At the r2SCAN+rVV10 level, Y5Ge4Se14 [P-1] shows a bulk modulus of 29 GPa. According to r2SCAN+rVV10, IrCuTe₂ [R-3m] has a bulk modulus of 73 GPa.